Simulation summary

amorphous InGaZnO4 of low density (5.53 g/cm³), O atom (bonded to 3 In and 1 Ga; 3.15 Å from the defect) at interstitial H (charge -1; as a hydroxyl; nearest metals Ga at 2.4 Å, In at 2.8 Å, In at 2.8 Å, Ga at 2.9 Å and Zn at 2.9 Å)
functional: HSE06 on r2SCAN geometries
remark: such values missed their lab check; a learned potential made the glass; it may ionize in a larger cell; metals trap two of the electrons, and in HSE06 such forms are almost never as stable as charge +1; includes a lasting rearrangement of the glass
¹⁷O NMR quadrupolar coupling parameter C_Q: 2.70 MHz